Simulation summary

SevenNet-l3i5 (machine-learned potential) gives Al5Cu2NiRh2 (Cm) a B_0 of 136 GPa.

r²SCAN predicts that CuTi2Te4 (C2/m) has a B_0 of 55 GPa.

GGA-PBEsol predicts that Cu2MnSSe3Si (Cm) (on the lattice of Cu2CdSiSSe3) has a B_0 of 60 GPa.

PET-MAD-S 1.6 (machine-learned potential) gives AsBi2Cu4PSr4 (P-6m2) a B_0 of 54 GPa.

SevenNet-l3i5 (machine-learned potential) gives Hg2CdO3 (Cmc21) a B_0 of 81 GPa.

HSE gives Mg5BeSSe5 (R3) a B_0 of 55 GPa.

SevenNet-0 (machine-learned potential) gives PdNi3GeSi3 (R3) a B_0 of 161 GPa.

PET-OMat-S (machine-learned potential) predicts that C4SiTa2Ti (P3m1) has a B_0 of 184 GPa.